{"formula": "thermal ALD Mo on Mo(110), pulse sequence MoCl₅ → HI → H₂", "case": "doses: 10 Pa for 2 s then 100 Pa for 10 s then 100 Pa for 10 s, with 5 s purges", "xc": "a mean-field microkinetic model on rev-vdW-DF2 (worse than guessing on published processes)", "remark": "this model missed its lab check; no growth of Mo, with solid MoI2 favoured; that may be false, as this functional puts deposition too far uphill", "net GPC (Mo, 100 °C) [atoms/nm²]": 0.00}